compound & system & theory & remark & result \\
\hline
interstitial Si near the interface of Si4O5N2 on Si(001) & 0.3 Å into the amorphous Si4O5N2 from interface 1, bonded to 1 N + 3 Si at charge +2, bonded to 1 O + 2 Si at charge -2 & HISS & one site in one model; includes a wider rearrangement of the stack; the defect moves or rebonds away from this site; not converged with the cell's size; the same calculation in HSE06 missed its lab check & defect effective U parameter centered on charge state +1 -1.45 eV \\
lone Y atom on a substrate-free pristine 1H-MoTe$_{2}$ single layer & - & r2SCAN+rVV10 & this method missed its lab check; at its deepest site the atom has taken the place of one Mo, which it pushed off & E$_{sheet}$ + E$_{free}$ atom − E$_{sheet}$+atom at the most stable site 3.28 eV; adsorption energy at the most stable site relative to bulk Y, negative if more stable than the bulk 1.05 eV \\